the reactant complex of the gas-phase ligand exchange Rh(C2H4)2(acac) + BH3 → RhH(C2H4)2 + BH2OC(CH3)(CHC(CH3)(O)) (singlet; acac: acetylacetonate) was studied in ωB97X-D3(BJ), where its separation of the boron and oxygen atoms between which the reaction forms a bond equals 3.03 Å and its Mayer bond order for the boron–oxygen bond established in the course of the reaction equals 0.00.

Within PBE0-D3(BJ)//ωB97X-D3(BJ), the gas-phase dissociation Zr(NMe2)(OH)3 → Zr(OH)3 + NMe2 (remark: not checked against measurements) is found to have a D_0 of 3.55 eV.

Within r2SCAN meta-GGA, a Ga atom (bonded to 4 O; 3.32 Å from the defect) at interstitial H (charge +1; as a hydroxyl; nearest metals Zn at 2.3 Å, In at 2.7 Å, In at 2.7 Å, In at 2.8 Å and Zn at 3.0 Å) in amorphous InGaZnO4 generated with a cooling rate of 3 K/ps (remark: such values missed their lab check; a learned potential made the glass) is found to have a gallium-71 quadrupolar coupling C_Q of 21.5 MHz and a quadrupolar asymmetry parameter ηQ of 0.39.

Within RPBE//r2SCAN+rVV10, the reaction RuCp2 → Ru(C5H5)* + C5H5* (RuCp2 = bis(cyclopentadienyl)ruthenium) on clean molybdenum (110) surface (cell footprint 1.12 nm²) (remark: r2SCAN+rVV10 missed its lab check on barriers; a higher saddle may lie on the way; crowded by its periodic images; the adsorbed molecule has a nearly broken bond) is found to have a barrier height measured from the adsorbed state of 0.75 eV.

Within B2GP-PLYP-D3(BJ)//ωB97X-D3(BJ), the reaction PbCl3(g) → PbCl2(g) + Cl(g) (remark: not checked against measurements) is found to have a D_0 of 0.99 eV.

An O atom (in C4H13N2OZr; bonded to H and Zr; accepting an H bond from O) of the adsorbed product of the step O-Zr(NMe2)3* + H2O → O-Zr(NMe2)2(OH)* + HNMe2 (earlier: Zr(NMe2)4 binds at O-H and loses NMe2 as HNMe2) on (101)-oriented α-cristobalite SiO2 with a single-silanol surface concentration of 4.9 × 10¹⁴ cm⁻² (adsorbed at an areal density of 0.61/nm²) was studied in r2SCAN on r2SCAN+rVV10 geometries (remark: the product may have lower forms), where its ground-state partial charge on O from Bader analysis equals -1.29 e, its Bader charge on O in the core-hole state, including the charge of the hole equals -0.81 e and its gain in QTAIM electron population of the adsorbate due to the core hole (exaggerates the charge transfer) equals 0.15.

Within r2SCAN+rVV10, an As atom with a dangling bond and two back bonds to Ga near the boundary between Al2O3 and As-terminated (001) GaAs (0.7 Å into the GaAs from interface 1, the upper As-terminated (001) face of GaAs against Al2O3, total charge 0, reaction: among the atoms of As• + H2O, a step that breaks O-H and forms As-H and Al-O) (remark: one path at one site in one model; a more direct path may be much lower; not checked against measurements) is found to have a relative energy of the transition state (zero: separated neutral dangling bond and H2O gas molecule) of -0.64 eV.

Within a collision-limit estimate on r2SCAN-D4//PBE0-D3(BJ), the gas-phase reaction YCl2(OSiMe3) → YCl2 + OSiMe3 (remark: not checked against measurements) is found to have a log10 of the upper limit to the high-pressure-limit rate constant (s⁻¹) at 200 °C of -41.4, a log10 of the upper limit to the high-pressure-limit rate constant (s⁻¹) at 300 °C of -30.9 and a log10 of the upper limit to the high-pressure-limit rate constant (s⁻¹) at 400 °C of -23.5.

A C atom (in CO; bonded to O, and to Al of the surface) of the adsorbed product of the step Ru(dmbd)(CO)3 → Ru(dmbd)(CO)2* + CO* (dmbd = 2,3-dimethylbutadiene) on adsorbate-free Al(111) (adsorbed at an areal density of 0.91/nm²) was studied in r2SCAN+rVV10 (remark: the product may have lower forms), where its C-O bond distance equals 1.15 Å, its carbon–aluminum bond distance to the surface equals 2.00 Å and its height along the surface normal, measured from the adsorbate-free slab's topmost heavy atom equals 2.0 Å.

interstitial H in amorphous In-Ga oxide (In:Ga = 1:2) (180-atom sample no. 1, Fermi level at the conduction band minimum, against ½H2) was studied in r2SCAN meta-GGA (remark: a learned potential made the glass; not checked against measurements), where its formation energy of the most favorable site in the +1 charge state equals -1.04 eV and its formation energy at the most stable site in charge state -1 (hydride only at charge -1) equals 0.63 eV.

Within rev-vdW-DF2, F–P bond cleavage in adsorbed PF, leaving F* and P*, on CoAl(110) with mixed Al/Co termination (remark: not checked against measurements) is found to have a ΔrE for separately adsorbed species of -0.44 eV.

tetragonal La2MgCu2 in #127 (r2SCAN-relaxed structure) was studied in LAK, where its ρλ along the a axis at constant λ equals 16.6 ×10⁻¹⁶ Ω m², its c-axis ρ₀λ figure of merit in the constant-mean-free-path approximation equals 15.4 ×10⁻¹⁶ Ω m² and its ρ×λ figure of merit (constant mean free path, from the isotropic average of the conductivity tensor) equals 16.2 ×10⁻¹⁶ Ω m².